α-cristobalite SiO2(101) with 4.9 single silanols per nm², then modified (added HCl: 0.6 per nm²), recoil ejection of Cl from the surface, 1.63 nm² slab at 0 K, Cl launched along the outward normal from 1.59 Å below the top atom, 1 bond to substrate Si / r²SCAN / Cl–Si distance (bond to the surface, before recoil) 2.03 Å / initial Bader charge of the Cl recoil atom -0.75 e / average Bader charge on the bonded Si neighbours prior to recoil 3.17 e
Cl-substituted H:Si(100)-(2×1) (3.4 Cl/nm² replacing H, originally one H per dimer atom), recoil ejection of Cl from the surface, PKA: outermost Cl with 1 Cl–Si bond to the surface, direction: outward normal, cell: 1.18 nm², temperature: 0 K / r²SCAN / Cl–Si distance (bond to the surface, before recoil) 2.07 Å / initial Bader charge of the Cl recoil atom -0.75 e